Simulation summary

## 2H-MoS2 (P63/mmc) with Re on 3.12% of the Mo sites (5.8×10²⁰ cm⁻³), bulk layered crystal, periodic array of neutral dopants, at the undoped r2SCAN+rVV10 lattice, no spin-orbit coupling
TASK on r²SCAN+rVV10 geometries results
remark: the same calculation in HSE06 missed its lab check; the sampled k-points may miss some valleys
optical mass of the pristine host at the same free-electron density with compensating jellium: 0.728 m0
unscreened plasma energy Ep of the undoped host with an equal conduction-electron density on a uniform positive background: 1.04 eV

## AlAs (F-43m) with C on 1.56% of the As sites (3.4×10²⁰ cm⁻³), periodic array of neutral dopants, at the undoped r2SCAN lattice, no spin-orbit coupling
LAK on r²SCAN geometries results
remark: the same calculation in HSE06 missed its lab check
optical effective mass m*_opt (undoped host, rigid bands, same hole concentration): 0.553 m0
bare plasma frequency ωp of the pristine host under rigid-band p-type doping to the same carrier density: 0.923 eV